Computed values

Formula  Case  Functional  Remark  91Zr isotropic hyperfine interaction at the main spin-bearing atom, charge state -1 [MHz]
vacant O site near the interface of the ZrO2/SiO2 stack on the (001) face of Si  4.7 Å deep in a-ZrO2, measured from interface 3, the 2nd SiO2/ZrO2 interface, 3-fold Zr-coordinated site  HSE06  one site in one model; this method missed its lab check  31.8
Si-on-Hf substitution near the interface between an orthorhombic Hf0.5Zr0.5O2(100) overlayer and amorphous SiO2  site in the amorphous SiO2 film, 0.1 Å off interface 1, CN = 6 (O)  HSE06  one site in one model; this method missed its lab check  -102.2